Calculated properties

| Formula | Symmetry | System | Functional | Remark | Result |
|---|---|---|---|---|---|
| rhombohedral Ga5PAsSb3 | R3m | +0.8% biaxial strain in the (10-10) plane | DFT (PBEsol) | - | strain energy Es 1.115 meV/atom; mean biaxial stress (tension positive) 0.884 GPa |
| NaKAuP | Ama2 | - | DFT (PBEsol) | doubtful | static εr 19.1 |
| monoclinic SnSi3Ge6 | Cm | - | r2SCAN meta-GGA | - | average volume per atom 23.0 Å^3/atom |
| rhombohedral Ni3Co | R-3m | - | PET-OMat-S (machine-learned potential) | - | softest optical mode frequency at q = 0 (negative if unstable) 105.4 cm-1 |